Computed values

1. cubic InZnY2 in Fm-3m, no. 225: r2SCAN N(E_F) 0.68 per eV per atom
2. Yb7Ni4Sn13 in P4/m: r2SCAN N(E_F) 0.71 per eV per atom
3. monoclinic MoICl3 in Cc, no. 9: r²SCAN+U+rVV10 N(E_F) 0.13 per eV per atom
4. tetragonal In2Pd8Te in P4/mmm, no. 123: r2SCAN N(E_F) 0.27 per eV per atom
5. orthorhombic VNb6Ta in Cmmm, no. 65: r2SCAN N(E_F) 1.22 per eV per atom
6. cubic La6CaSe8 in Fm-3m, no. 225: r²SCAN+rVV10 N(E_F) 0.30 per eV per atom
7. orthorhombic Ce2CmN3 in Immm, no. 71: r2SCAN N(E_F) 0.62 per eV per atom
8. Ti6C3O2N in C2/m: r2SCAN N(E_F) 0.31 per eV per atom
9. cubic HgPt4Yb in F-43m, no. 216: r2SCAN N(E_F) 1.10 per eV per atom
10. tetragonal SnZr2ScC in P4/mmm, no. 123: r2SCAN N(E_F) 0.62 per eV per atom
11. monoclinic AlAu3Ba3 in C2/m, no. 12: r2SCAN N(E_F) 0.63 per eV per atom
12. HfRh4Ga3 in P4/mmm: r2SCAN N(E_F) 0.35 per eV per atom
13. ScZr2InB in P4/mmm: r2SCAN N(E_F) 0.49 per eV per atom
14. orthorhombic Ni2Fe3 in Pmna, no. 53: r2SCAN N(E_F) 0.62 per eV per atom
15. hexagonal Laves phase Cr2Nb: r2SCAN N(E_F) 0.88 per eV per atom
16. trigonal PtAcGeO6 in P312, no. 149: r2SCAN N(E_F) 0.25 per eV per atom
17. tetragonal Bi3Ca5O in I4/mcm, no. 140: r²SCAN+rVV10 N(E_F) 0.31 per eV per atom
18. orthorhombic Y2LiTe3 in Immm, no. 71: r²SCAN+rVV10 N(E_F) 0.34 per eV per atom
19. monoclinic Al3W4Zr2C3 in C2/c, no. 15: r2SCAN N(E_F) 0.45 per eV per atom
20. hexagonal Al7Mn5Sc6 in P63/mcm, no. 193: r2SCAN N(E_F) 0.71 per eV per atom
21. Y3GeTe2 in C2/m: r²SCAN+rVV10 N(E_F) 0.33 per eV per atom
22. rhombohedral Au12Pd5Sr2 in R-3m, no. 166: r2SCAN N(E_F) 0.31 per eV per atom
23. Ba6Ir2Au in P-31m: r2SCAN N(E_F) 0.56 per eV per atom
24. monoclinic Ga13Zn3 in Cm, no. 8: r2SCAN N(E_F) 0.38 per eV per atom
25. tetragonal GaNi6Ti in P4/mmm, no. 123: r2SCAN N(E_F) 0.59 per eV per atom
26. orthorhombic W2NbTaB4 in Pmm2, no. 25: r2SCAN N(E_F) 0.35 per eV per atom
27. tetragonal BiY2Sb in I41/amd, no. 141: r²SCAN+rVV10 N(E_F) 0.11 per eV per atom
28. orthorhombic Pd14NiTe in Amm2, no. 38: r2SCAN N(E_F) 1.20 per eV per atom
29. monoclinic GaPd2Ca8 in Cm, no. 8: r2SCAN N(E_F) 0.58 per eV per atom
30. monoclinic Na8I3Br4 in C2/m, no. 12: r²SCAN+rVV10 N(E_F) 0.070 per eV per atom
31. Sc5IrPd4 in P4/mmm: r2SCAN N(E_F) 0.56 per eV per atom
32. SrRh2Sn2 in P4/nmm: r2SCAN N(E_F) 0.49 per eV per atom